Compound; Symmetry; Case; Functional; Result
Ba4ZnO2N2; I4/mmm, No. 139; -; r²SCAN+rVV10; "density ρ 5.77 g/cm3; formation energy with respect to competing phases 13 meV per atom; E_coh 4.49 eV/atom"
Cs3GaI4; R3m; no spin; r²SCAN+rVV10; "density ρ 4.47 g/cm3; E_coh 2.77 eV/atom"
Lu2Ta15Rh3; P4/mmm, No. 123; ISPIN = 1; r2SCAN; "density ρ 15.65 g/cm3; E_coh 7.47 eV/atom; density of states at the Fermi energy 0.96 per eV per atom"
Sr2BiTaO6; R3, No. 146; -; PBE; "density ρ 7.03 g/cm3; formation energy with respect to competing phases 30 meV per atom; E_coh 5.80 eV/atom"
magnesium indium selenide; I-4, No. 82; -; r2SCAN; "density ρ 4.68 g/cm3; formation energy with respect to competing phases 6 meV per atom; E_coh 3.30 eV/atom"
ZrOF; P21/c, No. 14; -; r²SCAN+D4; "density ρ 5.14 g/cm3; formation energy with respect to competing phases 202 meV per atom"
BaLa4Pt4Au; Cmcm, No. 63; -; r²SCAN+rVV10; "density ρ 10.56 g/cm3; formation energy with respect to competing phases 33 meV per atom; E_coh 5.85 eV/atom; density of states at the Fermi energy 0.71 per eV per atom"
PrNi2Si2; I4/mmm; -; r2SCAN; "density ρ 6.59 g/cm3; formation energy with respect to competing phases -40 meV per atom; density of states at the Fermi energy 0.62 per eV per atom"